Rh4Sb4SeS3 (No. 146), biaxially strained by +3% in the (0001) plane
functional: LDA
remark: doubtful
electron band mass: 0.34 m_0

Na2ZnSiSe4 (No. 121)
functional: WC
electron band mass: 0.19 m_0

Pb3SeOI2 (No. 8)
functional: PBEsol
remark: doubtful
electron band mass: 0.25 m_0

CaPb2Hf3O9 (Cmmm), at 4.5 GPa
functional: r2SCAN
electron band mass: 0.58 m_0

C2H3InClN (P21/m), at 0.5 GPa
functional: optB88-vdW
electron band mass: 0.08 m_0

LaYSc2O6 (No. 123)
functional: r2SCAN
electron band mass: 0.63 m_0

Cd7BeS6Se2 (No. 156), biaxially strained by +1% in the (11-20) plane
functional: r2SCAN
electron band mass: 0.16 m_0

YInCO (No. 186)
functional: r2SCAN
electron band mass: 0.29 m_0

CdGa2GeAs4 (I-42m)
functional: r2SCAN
electron band mass: 0.03 m_0

C2H8N2 (No. 14), at a pressure of 1 GPa
functional: r²SCAN+D3(BJ)
electron band mass: 0.60 m_0

C18H18Cl2N2O2 (No. 2)
functional: rVV10
remark: doubtful
electron band mass: 2.40 m_0

LiCdBN2 (No. 119)
functional: AM05+U
electron band mass: 0.48 m_0

ZrSi5N8 (No. 216), in the GeSi5N8 lattice
functional: PBEsol
electron band mass: 0.52 m_0

GeBr4 (I-42m), at 6 GPa
functional: TASK
electron band mass: 0.72 m_0

Pb4CdS5 (No. 79)
functional: rMGGAC
electron band mass: 0.25 m_0

Si4H8N2S2 (No. 15), (100) plane strained biaxially by -3%, remaining dimensions unchanged
functional: rVV10
electron band mass: 1.21 m_0

Hf2Pt2GaBi (P-4m2)
functional: vdW-DF3-opt1
electron band mass: 0.12 m_0

KYHfTiO6 (No. 216), at a pressure of 8 GPa
functional: mBJ
electron band mass: 0.62 m_0

K2NiF4-type Ca2GeO4, biaxially strained by -1.5% in the (001) plane
functional: revTPSS
electron band mass: 0.41 m_0

Y2S2Te (No. 139)
functional: PBEsol
electron band mass: 0.23 m_0

CTe2 (No. 60)
functional: rVV10
remark: doubtful
electron band mass: 0.59 m_0

LiLa2FeO6 (No. 148), [0001] axis strained uniaxially by -1.5%
functional: r2SCAN
remark: not the ground state
electron band mass: 1.49 m_0

NaBaCoH6 (No. 216), shear strain of +1.12% between the [110] and [001] directions
functional: r2SCAN
remark: doubtful
electron band mass: 0.99 m_0

CsPbBr3 (P4/mbm), +2.4% biaxial strain in the (001) plane, other dimensions held
functional: r2SCAN
electron band mass: 0.25 m_0